Calculated properties

Compound	Space group	System	Theory	Remark	Result
non-crystalline Ga-Zn oxide of metal composition Ga:Zn = 1:2	-	O atom (bonded to 4 Zn; 3.18 Å from the defect) at interstitial H (charge -1; as H on metal; nearest metals Ga at 1.7 Å, Zn at 1.7 Å, Ga at 2.6 Å, Zn at 2.9 Å and Zn at 3.3 Å)	r2SCAN meta-GGA	such values missed their lab check; a learned potential made the glass; usually not the lowest form at this charge	NQCC C_Q for ¹⁷O -1.35 MHz; EFG asymmetry parameter η 0.62
amorphous SiO2 with 4.1 OH per nm²	-	band of the antisymmetric deformation of CH3 bonded to N (mixed with the antisymmetric deformation of CH3 bonded to C; scissor of CH2 bonded to C and N; 5 modes per cell) at the reacting site before the step O-H* + (O)2Hf(NEtMe)2* → (O)3Hf(NEtMe)* + HNEtMe (earlier: Hf(NEtMe)4 binds at O-H and loses NEtMe as HNEtMe, then the grafted group loses NEtMe as HNEtMe to another O-H), 1.5 nm² cell	DFT (PBEsol)	not checked against measurements; one small patch, and a learned potential made the glass; rough, from few k-points	IR intensity per cell summed over both in-plane directions 59 km/mol
Ni3Si	Pm-3m	Ag on Si's site	PBEsol on r2SCAN geometries	not checked against measurements	solution energy of Ag relative to bulk Ag and bulk Si 3.60 eV
monoclinic (P21/c) HfO2 with Gd on 6.25% of the cation sites and compensating vacancies on 1.56% of the O sites	-	clamped to the polar phase's (001) plane at +3% biaxial strain, in its own lowest orientation, one quasi-random Hf30Gd2O63 cell	HSE06 on r2SCAN+rVV10 geometries	not checked against measurements; 4f levels left out	highest occupied level relative to that of the polar Pca2_1 film, aligned at the anions 0.08 eV; ΔEC relative to the polar Pca21 film (aligned at the anions) 0.57 eV
InAl3As4	P-43m	nickel substituting for aluminum (Ni(Al)), atomically ordered alloy	r2SCAN meta-GGA	this charge state isn't settled	closest nickel–arsenic distance, charge state +1 2.35 Å; distance of the Ni atom from the lattice site, charge +1 0.00 Å
Mo(110) (clean surface)	-	ordered monolayer of the sulfonic acid C10H5F17O3S (R-SO3H → RSO3* + ½ H2, R = 1H,1H,2H,2H-perfluorodecyl)	optB88-vdW on rev-vdW-DF2 geometries	not checked against measurements; a small difference, which magnifies errors	energy change per molecule added on taking the packing density from 2.38 to 2.86 per nm² (negative if energy is released) -4.0 eV; energy change per molecule added on taking the packing density from 2.86 to 3.58 per nm² (negative if energy is released) -4.0 eV
hydroxylated (-111) surface of monoclinic HfO2 with 2.3 terminal and 2.3 bridging OH groups per nm²	-	N atom (in C12H30N4W; bonded to 2 C and W, and to Hf of the surface; N-C 1.47 to 1.48 Å, N-W 2.17 Å, N-surface Hf 2.47 Å) of reacted W(NtBu)2(NMe2)2 (turned into C12H31N4OW (with OH from the slab, on Hf and O)), at a coverage of 0.57/nm²	HSE06 ΔSCF on r2SCAN+rVV10 geometries	not checked against measurements; other products may be lower	N 1s binding energy shift with respect to N bonded to 2 C and W in gas-phase BTBMW -0.32 eV
rutile GeO2	-	silver substituting for germanium (Ag(Ge)), charge -1, spin 1, about D2h symmetry, nucleus: O with 3 Ge at 1.87 to 1.90 Å, 4.46 Å from the atom with the most spin, mean of 8 alike	r2SCAN on HSE06 geometries	in a test radical the isotropic part was over 25% off the all-electron value	isotropic hyperfine parameter a for ¹⁷O -1.41 MHz; uniaxial hyperfine constant b of the oxygen-17 nucleus (A∥ = a + 2b) -0.88 MHz
InGaZnO4 (amorphous)	-	one Ne atom, energetically preferred site in one glass model, centered 1.12 Å from the nearest atom of the unperturbed network, closest approach Ne–O at 2.58 Å	rev-vdW-DF2 on r2SCAN+rVV10 geometries	not checked against measurements; a learned potential made the glass; bonds of the glass change	solution energy (relative to the free gas, negative if bound) 0.76 eV
the reaction Ir(CH2CHCH2)(CO)3* → Ir(CH2CHCH)(CO)3* + H* on Ir(211) precovered with 7.7 NH per nm²	-	1.82 nm² cell	harmonic transition-state theory on r2SCAN+rVV10//rev-vdW-DF2	the same calculation in rev-vdW-DF2 missed its lab check on clean surfaces' barriers; the barrier may be far too high, as the path may not begin at the reactant's lowest pose; the barrier may be far too high, as the top wasn't joined to the reactant; no saddle, as the path falls straight to the products; may be too fast, as any rise to the separated fragments isn't counted; further bonds break past the saddle	decadic logarithm of the reactive sticking coefficient at 300 °C in the absence of blocking by the layer 0.0
atomic Al adsorbed on Al-terminated D023-ZrAl3(110)	-	-	rev-vdW-DF2	-	sum of net atomic Bader charges over the adsorbate 0.02 e; adsorption-induced work function shift Δφ for a surface area of 1.47 nm² per adsorbate 0.04 eV; highest-frequency harmonic mode of the adsorbate 204 cm^-1
Au adatom on Pt(100)	-	-	transition-state theory on r2SCAN+rVV10	this method missed its lab check on barriers	single-path hopping rate in the most favourable direction at 25 °C 11 s⁻¹; single-path hopping rate in the most favourable direction at 100 °C 2000 s⁻¹; single-path hopping rate in the most favourable direction at 250 °C 760000 s⁻¹; single-path hopping rate in the most favourable direction at 400 °C 2e+07 s⁻¹
amorphous Al2O3 with 7.2 OH groups/nm²	-	C atom (in C12H31MoN4; bonded to 3 H and C; one of 6 alike) of reacted Mo(NtBu)2(NMe2)2 (turned into C12H31MoN4 (with H from the slab, on O)), at a coverage of 0.45/nm²	r2SCAN ΔSCF on r2SCAN+rVV10 geometries	not checked against measurements; one small patch, and a learned potential made the glass; the surface is metastable, as it has a lower form; other products may be lower	core-level C 1s binding-energy shift (relative to C bonded to 3 H and C in gaseous Mo(NtBu)2(NMe2)2) 0.52 eV; initial-state part of the C 1s shift (relative to C bonded to 3 H and C in gaseous Mo(NtBu)2(NMe2)2) 0.94 eV; final-state (screening) part of the C 1s shift (relative to C bonded to 3 H and C in gaseous Mo(NtBu)2(NMe2)2) -0.42 eV
unpassivated θ-TaN(0001), Ta-terminated	-	ordered monolayer of the phosphonic acid C8H19O3P (R-PO(OH)2 → RPO3H* + ½ H2, R = octyl), molecular coverage 4.48 nm⁻², 1 per periodic cell	BEEF-vdW on rev-vdW-DF2 geometries	not checked against measurements; the uncoated surface has a lower, rebuilt form	grafting energy per molecule from the vapour onto the ungrafted surface (favourable when negative) -3.08 eV
gaseous SnMe2(OMe)	-	name: methoxodimethyltin	binary-encounter-Bethe (BEB) theory on G0W0 levels//ωB97X-D3(BJ)	not checked against measurements	8 eV total electron ionisation (EI) cross-section 0.0299 Å²; 10 eV total electron ionisation (EI) cross-section 0.332 Å²; 12 eV total electron ionisation (EI) cross-section 1.14 Å²; 15 eV total electron ionisation (EI) cross-section 2.70 Å²; 20 eV total electron ionisation (EI) cross-section 6.39 Å²; 30 eV total electron ionisation (EI) cross-section 11.4 Å²
bixbyite In2O3	Ia-3	zinc substituting for indium paired with magnesium substituting for indium (Zn(In)–Mg(In)), charge -1, spin 1/2, on the In site with 6 O at a mean 2.18 Å and the In site with 6 O at a mean 2.19 Å, about C1 symmetry, nucleus: In with 6 O at 2.15 to 2.20 Å, 2.17 Å from the atom with the most spin	HSE06 hybrid DFT	this charge is never the stable one; the isotropic part lacks core polarization	¹¹⁵In HFC tensor principal value closest to zero -109 MHz; principal ¹¹⁵In hyperfine coupling constant of intermediate magnitude -112 MHz; principal ¹¹⁵In hyperfine coupling constant of largest magnitude -119 MHz
WSi2	-	ledge along [1-11] on the (110)-oriented surface, C11b, no reconstruction, monolayer-high step from the (4 3 -1) vicinal surface, terrace width 13.7 Å, second lowest-energy edge termination in PBEsol at midway chemical potentials, lowest-coordinated atom Si with 5 neighbours, 1 more Si atom per period than bulk crystal and terraces	RPBE on rescaled PBEsol geometries	the same calculation in r2SCAN+rVV10 missed its lab check	step formation energy per period at chemical potentials midway between the elemental limits 425 meV; step energy per unit length at chemical potentials midway between the pure-element limits 93.1 meV/Å; step formation energy per period in the W-rich limit (μ_W of pure W) 656 meV; step formation energy per period in the Si-rich limit (μ_Si of pure Si) 194 meV
otherwise H-passivated C(111) diamond surface	-	reaction H(g) + F* → HF(g) (abstraction by a radical) at a surface C atom, C-H at a neighbouring site, 0.88 nm² periodic surface cell	r2SCAN+rVV10	-	Bader partial charge of the reacting carbon atom at the transition state 0.15 e; Bader partial charge of the reacting fluorine atom at the transition state -0.61 e; Bader partial charge of the reacting hydrogen atom at the transition state 0.13 e
H adatom on Ag(100)	-	-	r2SCAN+rVV10	this method missed its lab check on barriers	lowest hopping diffusion barrier 0.062 eV
MgZn3Se4	P-43m	potassium substituting for magnesium (K(Mg)), atomically ordered alloy	r2SCAN with HSE06 band edges + a polaron self-interaction correction	the host's gap may be too narrow; this method missed its lab check	trap level Et − Ev (0/-) 0.92 eV; trap depth Ec − Et (0/-) 1.72 eV
non-crystalline In-Zn oxide of metal composition In:Zn = 5:1	-	O atom (bonded to 4 In at 2.18 to 2.45 Å), pristine, quenched model 5	LAK on r2SCAN geometries	such values missed their lab check; a learned potential made the glass; the sign means little, as η is near 1	NQCC C_Q for ¹⁷O -2.58 MHz
YAl3N4	Cm	platinum substituting for yttrium (Pt(Y)), atomically ordered alloy	HSE06 hybrid DFT	-	zero-phonon transition energy for hole capture by the q = -1 defect 2.03 eV; Franck-Condon shift dFC for capture of a hole by a center of charge -1 0.62 eV; mean energy of the phonons coupled to hole capture by a centre of charge -1 59 meV; lower limit of the Huang-Rhys parameter for hole capture at q = -1 10.5; classical hole capture barrier from the configuration coordinate diagram (initial charge -1) 0.81 eV; emission maximum assuming radiative hole capture by a center of charge -1 1.42 eV
4H-SiC (11-20), clean	-	C atom (in CH3O; bonded to 3 H and O) of reacted MeOH (split into CH3O (on Si) and H (on C)), at a coverage of 0.93/nm²	PBEsol ΔSCF on r2SCAN+rVV10 geometries	other products may be lower	C 1s BE (vs. E_vac of the adsorbate-free surface, one-point calibration to experiment) 291.03 eV; C 1s CLS relative to the substrate component 2.93 eV
polar orthorhombic (Pca21) ZrO2 with Al on 6.25% of the cation sites and Cl on 3.12% of the anion sites	-	fully relaxed (zero stress), one Zr30Al2O62Cl2 SQS realization, single ferroelectric domain, Voigt axes 1 ∥ long lattice vector and 3 ∥ P counted from fluorite	HSE06 hybrid DFT	not checked against measurements	stiffness coefficient C11 232 GPa; stiffness coefficient C22 369 GPa; stiffness coefficient C33 368 GPa; stiffness coefficient C23 119 GPa; stiffness coefficient C13 52 GPa; stiffness coefficient C12 91 GPa